First-principles data

Within PBEsol, Ga_Ge (site 2 of 2) in SnGe2SiSe8 (P2, No. 3) (site fraction 1/8) (remark: doubtful: the moment doesn't fit the electron count, so bands are partly filled on this k-mesh) is found to have a total spin moment ms of the cell of 0.738 μB and a max. atomic spin moment ms of 0.046 μB.
Within r2SCAN+D3(BJ)-ATM, Zr substituting for V in Cu3V2O8 (P-1) (1 in 4) is found to have a total spin moment ms of the cell of 5 μB and a max. atomic spin moment ms of 0.694 μB.